We ran HSE06 on a Cu atom occupying a Ti lattice site in tetragonal lead titanate (remark: this charge state isn't settled) and found that its shortest Cu–O bond length, q = -3 is 2.00 Å and its displacement of Cu from the lattice site in charge state -3 is 0.32 Å.

When the reaction MoCl5 → MoCl4* + Cl* at a full inhibitor layer of acetic acid (bound by AcOH + OH* → C2H3O2* + H2O; 3.9 per nm²), less one molecule per cell, on amorphous Ta2O5 with 4.7 OH/nm² (surface cell area 1.27 nm²) is calculated with rev-vdW-DF2//r2SCAN+rVV10 (remark: not checked against measurements; in the adsorbed product the ligand only bridges to the surface; one patch of a glass that a learned potential made; the slab has a lower form), the reaction energy from the separated reactants to the adsorbed products is -0.74 eV.

When an unsupported (001) nanosheet comprising 6 cationic layers of orthorhombic Pca21-Hf0.5Zr0.5O2 (after uptake of 2 HCl on each of the two surfaces of a 26 Å² cell, polar axis [001], Hf and Zr occupying alternate planes, face polarity assigned from the original cut) is calculated with r2SCAN+rVV10 (remark: not checked against measurements; the film left that phase as it relaxed, and what it became depends on the search), the mean metal–ligand bond distance ⟨d⟩ in metal layer 1 numbered from the positive polar face is 2.219 Å, the mean metal–ligand bond distance ⟨d⟩ in metal layer 2 numbered from the positive polar face is 2.140 Å, the mean metal–ligand bond distance ⟨d⟩ in metal layer 3 numbered from the positive polar face is 2.140 Å, the mean metal–ligand bond distance ⟨d⟩ in metal layer 4 numbered from the positive polar face is 2.140 Å, the mean metal–ligand bond distance ⟨d⟩ in metal layer 5 numbered from the positive polar face is 2.140 Å and the mean metal–ligand bond distance ⟨d⟩ in metal layer 6 numbered from the positive polar face is 2.219 Å.

When ZnO in the P63mc structure containing 5.9×10²⁰ fluorine impurities per cubic centimeter on 1.39% of the oxygen lattice positions (regularly spaced neutral dopants, constrained to the pristine r2SCAN cell, no SO coupling) is calculated with r2SCAN (remark: not checked against measurements), the computed EC − EV of the undoped host is 1.232 eV.

When an O atom (bonded to 3 In and 1 Zn; 3.36 Å from the defect) at an O vacancy holding two H (charge +2; as one H on metal and a hydroxyl; the missing O was bonded to 2 In and 2 Ga; nearest metals Ga at 1.8 Å, In at 2.0 Å, Ga at 2.4 Å, In at 2.6 Å and In at 3.7 Å) in amorphous InGaZnO4 quenched at 270 K/ps is calculated with r2SCAN (remark: such values missed their lab check; a learned potential made the glass; the sign means little, as η is near 1), the ¹⁷O quadrupole coupling C_Q (eQV_zz/h) is 1.79 MHz and the asymmetry ηQ of the quadrupole coupling tensor is 0.99.

We ran r2SCAN+rVV10 on SiMe3(NHSiMe3) adsorbed on Si(111), with one H on each top Si atom (molecular adsorption, coverage 0.87 nm⁻²) and found that its E_def(surface) is 0.01 eV, its E(adsorbate in adsorbed geometry) − E(relaxed free adsorbate) is 0.01 eV, its ΔE_int of the deformed adsorbate and slab is -0.40 eV and its nonlocal dispersion component of E_ads is -0.36 eV.

We ran harmonic transition-state theory on rev-vdW-DF2 on the reaction Ni(Me-amd)2* → Ni(Me-amd)* + Me-amd* on Si-terminated NiSi2(111) (Me-amd: N,N'-dimethylacetamidinate) (remark: this method missed its lab check on barriers) and found that its log10 of the forward rate constant in s⁻¹ at 200 °C is 7.9, its log10 of the forward rate constant in s⁻¹ at 300 °C is 8.8, its log10 of the forward rate constant in s⁻¹ at 400 °C is 9.5, its log10 of the reverse rate constant in s⁻¹ at 300 °C, per site at unit coverages is 0.1 and its log10 of the reactive uptake coefficient per gas-surface collision at T = 300 °C is 0.0.

When ZrO2, tetragonal, S.G. P42/nmc, 12.5% of cation sites occupied by Ti (film constrained in plane to the (001) net of the polar phase, biaxially strained by 0%, own lowest-energy orientation, alloy modeled by one Zr28Ti4O64 SQS) is calculated with r2SCAN (remark: not checked against measurements; the tetragonal cell is distorted, and is tetragonal only on average), the mean optical dielectric constant is 5.14.

When the reaction acac* + HCOOH* → Hacac* + HCOO* on Ru(0001) (Hacac: acetylacetone (enol), acac: acetylacetonate) is calculated with r2SCAN+rVV10//rev-vdW-DF2 (remark: the same calculation in rev-vdW-DF2 missed its lab check; the top lies below the separated reactants or products), the ΔE‡ from the separately adsorbed reactants is -0.15 eV.

When an O atom (bonded to 2 In and 2 Zn at 1.93 to 2.39 Å) in amorphous InZnO_x (In/Zn = 2/1) (melt-quench model no. 1, without defects) is calculated with r2SCAN with semicore states (remark: such values missed their lab check; a learned potential made the glass), the ¹⁷O quadrupole coupling C_Q (eQV_zz/h) is 1.17 MHz.

When CH3C(CH2)NH2(a) → CH3C(CH2)NH(a) + H(a) on NiSi(111)-Ni/Si is calculated with r2SCAN+rVV10//rev-vdW-DF2 (remark: the same calculation in rev-vdW-DF2 missed its lab check), the forward activation barrier from the adsorbed reactant is 1.28 eV and the transition-state energy relative to the gas-phase reactant is -1.40 eV.

When an O atom (bonded to 1 In and 2 Ga; 3.08 Å from the defect) at interstitial H (charge +1; as a hydroxyl; nearest metals Ga at 2.3 Å, Zn at 2.5 Å, Ga at 2.5 Å, Ga at 2.5 Å and Zn at 2.8 Å) in amorphous In-Ga-Zn oxide (In:Ga:Zn = 1:4:1) is calculated with HSE06 on r2SCAN geometries (remark: such values missed their lab check; a learned potential made the glass), the ¹⁷O quadrupole coupling C_Q (eQV_zz/h) is 5.41 MHz.

When an O atom (bonded to 3 Co of the surface) of the adsorbed product of the step MoO2Cl2 → MoOCl2* + O* on pristine Co(0001) (at a coverage of 1.19/nm²) is calculated with RPBE ΔSCF on r2SCAN+rVV10 geometries (remark: its lab check passed, but had no case like this; the product may have lower forms), the O 1s core-level binding energy relative to EF (calibrated against one experimental peak) is 529.48 eV.

When Hf on C's site in C [Fd-3m] (net spin 1 μB at charge +1 and 0 μB at charge 0) is calculated with HISS (remark: this method missed its lab check), the (0/+1) CTL above the VBM is 0.76 eV and the donor ionization energy (0/+1) is 5.26 eV.

We ran HSE06 on a silicon dangling bond with three oxygen neighbors close to the interface of nitrided SiO2 with Si(001) (a-SiO2 side of interface 1, d = 5.9 Å) (remark: one site in one model; this method missed its lab check) and found that its effective correlation energy U_eff at charge state 0 is 1.67 eV.

We ran PBEsol on the perovskite modification of BaZrO3 (P-1 film in (111) orientation, strained 0% along both in-plane directions) (remark: not checked against measurements; its symmetry isn't settled) and found that its lowest zone-center optical phonon frequency of the 20-atom cell without LO-TO splitting is 22 cm-1 and its highest long-wavelength optical phonon frequency (20-atom cell, no longitudinal-transverse splitting) is 788 cm-1.

We ran ωB97M-V//ωB97X-D3(BJ) on the gas-phase reaction IBr⁻ → I⁻ + Br (remark: not checked against measurements) and found that its E_diss at 0 K is 1.26 eV.

We ran r2SCAN+rVV10 on tantalum cluster containing 4 atoms, supported on copper(111) (most stable isomer lying flat on the surface) and found that its shortest Ta-Ta internuclear distance in the cluster is 2.51 Å, its shortest bond length to surface Cu is 2.51 Å, its Bader charge transfer from the cluster to the support (positive when the cluster loses electrons) is 1.42 e, its Hirshfeld-partitioned net spin moment on the supported cluster is 0.3 Bohr magnetons and its E_adh, frozen free-cluster reference (positive = bound) is 10.40 eV.

We ran ωB97M-V//ωB97X-D3(BJ) on the gas-phase dissociative electron attachment e⁻ + Ta(SH)2 → Ta(SH)⁻ + SH (remark: not checked against measurements; a ground state's spin is unsure) and found that its minimum energy thermochemically required for the reaction at 0 K is 3.05 eV.

We ran r2SCAN with spin–orbit coupling + Boltzmann transport with a constant mean free path on C49 zirconium disilicide (relaxed using the r2SCAN functional, c the shortest axis and b the longest) (remark: the same calculation in r2SCAN missed its lab check; so anisotropic that a polycrystal's value can lie far from the mean) and found that its nH(295 K) from the magnitude of the mean Hall coefficient is 0.427 ×10²² cm⁻³ and its Hall mobility μH at 295 K per nanometer of mean free path is 6.05 cm²/(V s).

We ran r2SCAN+rVV10 on a single Fe adatom on bare TiN(111), ending in Ti (unreacted with the surface) (remark: this method missed its lab check; the slab's magnetism may be an artefact) and found that its Eb = E_slab + E_atom − E_slab+atom is 3.94 eV.

We ran rev-vdW-DF2 on the reaction IrCl* → Ir* + Cl* on Si-terminated IrSi(011) (axes b < a < c) (remark: this method puts whole depositions too far uphill) and found that its reaction energy at infinite separation of the adsorbed species is 0.05 eV.

When an isolated He⁰–Zn⁰ atom pair (lowest-lying state found, measured from the free-atom dissociation limit) is calculated with scalar-relativistic LDA (remark: not checked against measurements), the potential energy of interaction with the atoms 0.05 Å apart is 11768.8 eV, the potential energy of interaction with the atoms 0.07 Å apart is 7389.4 eV, the potential energy of interaction with the atoms 0.1 Å apart is 4339.9 eV, the potential energy of interaction with the atoms 0.125 Å apart is 3038.5 eV, the potential energy of interaction with the atoms 0.15 Å apart is 2226.0 eV and the potential energy of interaction with the atoms 0.2 Å apart is 1287.0 eV.

When perovskite SrTiO3:Ca (4 Ca_Sr per 8 f.u.) (one quasi-random cell, (001) film at +1% biaxial strain, space group Pm, pseudocubic axes a ≤ b, single domain at 0 K and fixed strain) is calculated with r2SCAN+rVV10 with PBEsol's Born charges and ε∞ (remark: this method missed its lab check; the perovskite cell's tilts and polarity may come from its cation order; for one orientation of the dopants; the cell is polar, so this may be a frozen ferroelectric's response; omits the quantum motion that keeps real SrTiO3 non-polar), the directionally averaged static relative permittivity εr is 110, the static k value in the film thickness direction is 96.6, the static dielectric constant along a is 39.6, the static dielectric tensor component εbb is 194 and the c-axis static dielectric constant is 96.6.

We ran rev-vdW-DF2//r2SCAN+rVV10 on the removal of one surface atom as GaCl(g) on bare GaAs(110) following chlorine adsorption, 5.9 × 10¹⁴ cm⁻² Cl added (1.35 nm² supercell) (remark: not checked against measurements; a rebuilt layer, which a real surface needn't reach; an upper bound) and found that its energy of removal at the most favourable site found, using surface ligands where any are needed is 1.93 eV.

We ran ωB97M-V/C-PCM//B3LYP-D4 on Ge-Ge bond cleavage by F⁻ in the germanium cluster model GeH2F-GeH3 in water (direct mechanism with no adduct intermediate, 3 additional explicit waters, etchant concentration 1 mol/L) (remark: this method missed its lab check; the change with temperature is unreliable; ωB97M-V's barriers for Ge and SiGe are far above those from measured etch rates) and found that its base-10 logarithm of the per-bond Eyring rate in s⁻¹ at 80 °C and an etchant concentration of 1 mol L⁻¹ is -5.5.

When interstitial Ti in amorphous TiN (atom relaxed after insertion at the largest voids, unweighted mean over sites) is calculated with r2SCAN (remark: a learned potential made the glass), the Ti Bader charge in the transition state for the lowest-barrier migration hop is 1.59 e, the volume enclosed by the zero-flux surfaces around Ti at the lowest-barrier hop's saddle point is 9.5 Å^3, the magnetic moment of Ti at the saddle point of the jump with the lowest migration barrier is 0.0 Bohr magnetons and the shortest interatomic distance to Ti at the saddle point of the minimum-barrier jump is 1.96 Å.

We ran r2SCAN on HSE06 geometries on the P-H pair (P_Si–H_i) in low quartz (silica) (charge +1, spin 1/2, about C1 symmetry, nucleus: O with 2 Si at 1.62 Å, 3.22 Å from the atom with the most spin) (remark: this charge is never the stable one) and found that its CQ(¹⁷O) is -5.01 MHz and its Voronoi atomic spin population ρ is 0.018 electrons.

When gaseous SnH3(SiH3)⁻ (doublet, anion of: trihydrido(silyl)tin) is calculated with ωB97X-D3(BJ) (remark: the ion is at best metastable), the Hirshfeld charge q(Sn) is -0.07 e, the lowest Hirshfeld charge on a terminal H atom bonded to the central Sn is -0.19 e, the highest Hirshfeld atomic charge of a terminal hydrogen bound to the central tin is -0.15 e, the summed Hirshfeld charge of the atoms in the silyl ligand is -0.43 e, the integrated spin density on the Sn atom (Hirshfeld partitioning) is 0.40 and the minimum Hirshfeld spin population ρs among H atoms bonded only to the central Sn is 0.00.

When the reaction [C5H7O2]* + Mo(C6H6)2 → [C5H7O2]Mo(C6H6)* + C6H6 at a full inhibitor layer of acetylacetone (enol) (bound by Hacac → C5H7O2* + ½ H2; 3.3 per nm²), less one molecule per cell, on bare Mo(110) surface (surface cell area 1.54 nm²) is calculated with r2SCAN+rVV10 (remark: not checked against measurements; from a constrained structure, not a true saddle; the constraint may raise the top), the activation barrier from the adsorbed state is 2.70 eV.

We ran PBEsol on a vacancy on the Mo sublattice in Al8Mo3 [C2/m] (angle between the a and c axes of 101°) (remark: the same calculation in r2SCAN missed its lab check on diffusion in compounds; a lower path may exist) and found that its migration energy Em (∥ b) is 3.64 eV, its total diffusion barrier along the b axis including defect formation, at stoichiometry and 300 °C is 5.29 eV, its migration barrier along the b axis relative to the lowest metastable state on the path is 3.29 eV, its migration energy along the c axis is 4.22 eV and its c-axis diffusion activation energy Q, E_f + Em, stoichiometric composition at 300 °C is 5.87 eV.

When the reaction Mo(NtBu)2(NMe2)2 → Mo(NtBu)(NMe2)2* + NtBu* (Mo(NtBu)2(NMe2)2 = bis(tert-butylimido)bis(dimethylamido)molybdenum) on bare W(110) surface (1.48 nm² periodic slab, gas held at 10 Pa) is calculated with transition-state theory on rev-vdW-DF2//r2SCAN+rVV10 (remark: this method missed its lab check on sticking probabilities; other bonds change too; the saddle covers only part of the step; with estimated vibrations), the log10 of the first-order rate constant for reaction of the adsorbed species, in s⁻¹, at 250 °C is 10.3.